Computed values

- Cu$_2$AlTeSe$_2$ (Cmc2$_1$, orthorhombic): r²SCAN size of the Al NMR quadrupolar coupling C$_Q$ 4.21 MHz, highest nuclear quadrupole resonance frequency of aluminum 1.17 MHz, principal EFG component V$_{zz}$ at the Te site -14.4 ×10²¹ V/m², EFG asymmetry parameter η at the Te site 0.76, principal EFG component V$_{zz}$ at the Se site 6.54 ×10²¹ V/m², EFG asymmetry parameter η at the Se site 0.59
- CaMgNbO4F (C2/c): r²SCAN size of the Mg NMR quadrupolar coupling C$_Q$ 4.08 MHz, highest nuclear quadrupole resonance frequency of magnesium 1.16 MHz, principal EFG component V$_{zz}$ at the Nb site 7.85 ×10²¹ V/m², EFG asymmetry parameter η at the Nb site 0.81, size of the Nb NMR quadrupolar coupling C$_Q$ 60.8 MHz, highest nuclear quadrupole resonance frequency of niobium 9.56 MHz
- Gd3Fe5O12 (Ia-3d): r2SCAN+U size of the O NMR quadrupolar coupling C$_Q$ 1.99 MHz, highest nuclear quadrupole resonance frequency of oxygen 0.555 MHz
- Cs$_2$InTiI$_6$ (C2/m, monoclinic): r2SCAN+U+rVV10 size of the In NMR quadrupolar coupling C$_Q$ 23.3 MHz, highest nuclear quadrupole resonance frequency of indium 3.88 MHz, principal EFG component V$_{zz}$ at the Ti site 7.66 ×10²¹ V/m², EFG asymmetry parameter η at the Ti site 0.19, size of the Ti NMR quadrupolar coupling C$_Q$ 45.8 MHz, highest nuclear quadrupole resonance frequency of titanium 9.77 MHz
- Rb$_2$KCrH$_6$ (Fm$\bar{3}$m, cubic): r²SCAN size of the K NMR quadrupolar coupling C$_Q$ 0.013 MHz, highest nuclear quadrupole resonance frequency of potassium 0.007 MHz, principal EFG component V$_{zz}$ at the Cr site 0.00 ×10²¹ V/m², principal EFG component V$_{zz}$ at the H site 0.73 ×10²¹ V/m², EFG asymmetry parameter η at the H site 0.00, size of the H NMR quadrupolar coupling C$_Q$ 0.051 MHz
- Cs2CaCdI6 (P-3m1): r2SCAN+rVV10 size of the Ca NMR quadrupolar coupling C$_Q$ 0.112 MHz, highest nuclear quadrupole resonance frequency of calcium 0.024 MHz, principal EFG component V$_{zz}$ at the Cd site -0.38 ×10²¹ V/m², EFG asymmetry parameter η at the Cd site 0.00, principal EFG component V$_{zz}$ at the I site 18.8 ×10²¹ V/m², EFG asymmetry parameter η at the I site 0.56
- CaLaRh$_2$Al (Imm2, orthorhombic): r²SCAN size of the La NMR quadrupolar coupling C$_Q$ 43.5 MHz, highest nuclear quadrupole resonance frequency of lanthanum 9.32 MHz, principal EFG component V$_{zz}$ at the Rh site -12.6 ×10²¹ V/m², EFG asymmetry parameter η at the Rh site 0.55, principal EFG component V$_{zz}$ at the Al site 3.92 ×10²¹ V/m², EFG asymmetry parameter η at the Al site 0.39
- BaSr(SeO$_3$)$_2$ (R$\bar{3}$, rhombohedral): r²SCAN size of the O NMR quadrupolar coupling C$_Q$ 8.33 MHz, highest nuclear quadrupole resonance frequency of oxygen 2.49 MHz
- buetschliite-type K$_2$Mn(SeO$_3$)$_2$: r2SCAN+U size of the Mn NMR quadrupolar coupling C$_Q$ 8.12 MHz, highest nuclear quadrupole resonance frequency of manganese 2.44 MHz, principal EFG component V$_{zz}$ at the Se site -34.3 ×10²¹ V/m², EFG asymmetry parameter η at the Se site 0.00, principal EFG component V$_{zz}$ at the O site 13.4 ×10²¹ V/m², EFG asymmetry parameter η at the O site 0.06
- SrCoZn$_2$Ga (P4/mmm, tetragonal): r²SCAN size of the Co NMR quadrupolar coupling C$_Q$ 12.0 MHz, highest nuclear quadrupole resonance frequency of cobalt 2.57 MHz, principal EFG component V$_{zz}$ at the Zn site -11.8 ×10²¹ V/m², EFG asymmetry parameter η at the Zn site 0.10, size of the Zn NMR quadrupolar coupling C$_Q$ 34.7 MHz, highest nuclear quadrupole resonance frequency of zinc 10.4 MHz
- Bi$_2$O$_2$(BO$_3$) (Cmc2$_1$, orthorhombic): r²SCAN size of the B NMR quadrupolar coupling C$_Q$ 3.09 MHz, highest nuclear quadrupole resonance frequency of boron 1.55 MHz
- Ca2NiAl3 (R-3m): r²SCAN size of the Ni NMR quadrupolar coupling C$_Q$ 6.05 MHz, highest nuclear quadrupole resonance frequency of nickel 3.03 MHz, principal EFG component V$_{zz}$ at the Al site -0.96 ×10²¹ V/m², EFG asymmetry parameter η at the Al site 0.74, size of the Al NMR quadrupolar coupling C$_Q$ 3.40 MHz, highest nuclear quadrupole resonance frequency of aluminum 0.939 MHz
- CaCuPdF$_6$ (P4$_2$nm, tetragonal): r2SCAN+U size of the Cu NMR quadrupolar coupling C$_Q$ 157 MHz, highest nuclear quadrupole resonance frequency of copper 79.3 MHz
- Li2Sr2AsP (P-6m2): r²SCAN size of the As NMR quadrupolar coupling C$_Q$ 30.1 MHz, highest nuclear quadrupole resonance frequency of arsenic 15.0 MHz, principal EFG component V$_{zz}$ at the P site 0.95 ×10²¹ V/m², EFG asymmetry parameter η at the P site 0.00
- Pt9Ga2Sb (P4/mmm): r²SCAN size of the Sb NMR quadrupolar coupling C$_Q$ 58.7 MHz, highest nuclear quadrupole resonance frequency of antimony 17.6 MHz
- KAgMgS2 (P2/c): r2SCAN+rVV10 size of the S NMR quadrupolar coupling C$_Q$ 8.74 MHz, highest nuclear quadrupole resonance frequency of sulfur 4.45 MHz